* beta-Si$_{3}$N$_{4}$, substitutional tin on the silicon site, charge -1, spin 1/2, about Cs symmetry, nucleus: N with 2 Si at 1.67 to 1.69 Å and 1 Sn at 2.05 Å, 2.05 Å from the atom with the most spin, mean of 2 alike: HSE (remark: this charge is never the stable one) principal ¹⁴N hyperfine value (smallest in size) 44.4 MHz, principal ¹⁴N hyperfine value (middle in size) 44.6 MHz, principal ¹⁴N hyperfine value (largest in size) 61.6 MHz, core-polarization part of the isotropic ¹⁴N hyperfine coupling -4.82 MHz
* hexagonal GaN, complex of substitutional aluminum on the gallium site and a nitrogen self-interstitial, charge +1, spin 1, about Cs symmetry, nucleus: N with 1 N at 1.26 Å and 2 Ga at 1.96 Å, part of the defect and with the most spin: HSE principal ¹⁴N hyperfine value (smallest in size) 9.78 MHz, principal ¹⁴N hyperfine value (middle in size) -10.4 MHz, principal ¹⁴N hyperfine value (largest in size) 39.0 MHz, core-polarization part of the isotropic ¹⁴N hyperfine coupling -22.5 MHz
* wurtzite AlN [P63mc], interstitial N, charge +2, spin 1/2, about C1 symmetry, nucleus: N with 1 N at 1.19 Å and 2 Al at 1.95 to 1.99 Å, part of the defect, 1.19 Å from the atom with the most spin: HSE principal ¹⁴N hyperfine value (smallest in size) -14.7 MHz, principal ¹⁴N hyperfine value (middle in size) -18.3 MHz, principal ¹⁴N hyperfine value (largest in size) 35.6 MHz, core-polarization part of the isotropic ¹⁴N hyperfine coupling -15.1 MHz
* Si-I, complex of an antimony substitutional and interstitial nitrogen, charge +1, spin 1/2, about Cs symmetry, nucleus: N with 3 Si at 1.73 to 1.77 Å, part of the defect, 1.73 Å from the atom with the most spin: HSE (remark: sensitive to the k-mesh; rough, as it's sensitive to the k-mesh) principal ¹⁴N hyperfine value (smallest in size) 3.05 MHz, principal ¹⁴N hyperfine value (middle in size) 3.24 MHz, principal ¹⁴N hyperfine value (largest in size) 6.30 MHz, core-polarization part of the isotropic ¹⁴N hyperfine coupling -0.66 MHz
* sinoite (Si$_{2}$N$_{2}$O), complex of substitutional aluminum on the silicon site and a vacant oxygen site, charge 0, spin 1/2, about C1 symmetry, nucleus: N with 2 Si at 1.69 to 1.70 Å and 1 Al at 1.80 Å, 3.88 Å from the atom with the most spin: HSE (remark: this charge is never the stable one) principal ¹⁴N hyperfine value (smallest in size) 7.62 MHz, principal ¹⁴N hyperfine value (middle in size) 7.69 MHz, principal ¹⁴N hyperfine value (largest in size) 11.9 MHz, core-polarization part of the isotropic ¹⁴N hyperfine coupling -1.16 MHz
* θ-Al$_{2}$O$_{3}$, substitutional nitrogen on the oxygen site, charge 0, spin 1/2, on the O site with 3 Al at a mean 1.79 Å, about Cs symmetry, nucleus: N with 3 Al at 1.82 to 1.91 Å, part of the defect and with the most spin: HSE principal ¹⁴N hyperfine value (smallest in size) -15.7 MHz, principal ¹⁴N hyperfine value (middle in size) -15.9 MHz, principal ¹⁴N hyperfine value (largest in size) 104 MHz, core-polarization part of the isotropic ¹⁴N hyperfine coupling -39.2 MHz
* BN [F-43m], C on B's site, charge 0, spin 1/2, about C3v symmetry, nucleus: N with 1 C at 1.46 Å and 3 B at 1.56 to 1.60 Å, 1.46 Å from the atom with the most spin, mean of 3 alike: HSE (remark: this charge is never the stable one) principal ¹⁴N hyperfine value (smallest in size) -3.02 MHz, principal ¹⁴N hyperfine value (middle in size) -5.42 MHz, principal ¹⁴N hyperfine value (largest in size) -6.13 MHz, core-polarization part of the isotropic ¹⁴N hyperfine coupling 0.72 MHz
* wurtzite ZnO [P6$_{3}$mc], substitutional nitrogen on the oxygen site, charge +2, spin 1/2, about Cs symmetry, nucleus: N with 1 O at 1.36 Å and 3 Zn at 1.93 to 2.13 Å, part of the defect and with the most spin: HSE (remark: this charge is never the stable one) principal ¹⁴N hyperfine value (smallest in size) -6.22 MHz, principal ¹⁴N hyperfine value (middle in size) -8.37 MHz, principal ¹⁴N hyperfine value (largest in size) 74.2 MHz, core-polarization part of the isotropic ¹⁴N hyperfine coupling -27.1 MHz